DFT results

YRhInGa4 (P4/mmm) | r2SCAN meta-GGA | modulus of the indium nuclear quadrupole coupling e²Qq/h: 118 MHz | In NQR frequency ν_NQR (highest line): 19.6 MHz | Ga-site Vzz: 13.4 ×10²¹ V/m² | Ga-site field-gradient asymmetry parameter: 0.36 | modulus of the gallium nuclear quadrupole coupling e²Qq/h: 55.3 MHz | Ga NQR frequency ν_NQR (highest line): 28.3 MHz
tetragonal CaCu₂O₄ (#88) | r2SCAN meta-GGA | modulus of the copper nuclear quadrupole coupling e²Qq/h: 58.2 MHz | Cu NQR frequency ν_NQR (highest line): 29.3 MHz | O-site Vzz: -12.1 ×10²¹ V/m² | O-site field-gradient asymmetry parameter: 0.79 | modulus of the oxygen nuclear quadrupole coupling e²Qq/h: 7.48 MHz | O NQR frequency ν_NQR (highest line): 2.05 MHz
monoclinic KEu₂MoO₆ (#12) | r2SCAN meta-GGA | modulus of the molybdenum nuclear quadrupole coupling e²Qq/h: 7.22 MHz | Mo NQR frequency ν_NQR (highest line): 2.16 MHz
monoclinic C₁₈H₁₄N₄OS (#4) | r2SCAN+rVV10 | modulus of the sulfur nuclear quadrupole coupling e²Qq/h: 27.8 MHz | S NQR frequency ν_NQR (highest line): 15.9 MHz
orthorhombic NbV₄Ga (#65) | r2SCAN meta-GGA | modulus of the gallium nuclear quadrupole coupling e²Qq/h: 5.01 MHz | Ga NQR frequency ν_NQR (highest line): 2.63 MHz
monoclinic K₂Ti₂S₅ (#15) | r2SCAN meta-GGA | modulus of the titanium nuclear quadrupole coupling e²Qq/h: 12.9 MHz | Ti NQR frequency ν_NQR (highest line): 2.76 MHz
monoclinic NbI₅Br (#8) | r2SCAN+rVV10 | modulus of the bromine nuclear quadrupole coupling e²Qq/h: 169 MHz | Br NQR frequency ν_NQR (highest line): 85.3 MHz
tetragonal Zr₂TiAuC (#123) | r2SCAN meta-GGA | modulus of the titanium nuclear quadrupole coupling e²Qq/h: 84.4 MHz | Ti NQR frequency ν_NQR (highest line): 18.1 MHz | C-site Vzz: -0.27 ×10²¹ V/m² | C-site field-gradient asymmetry parameter: 0.00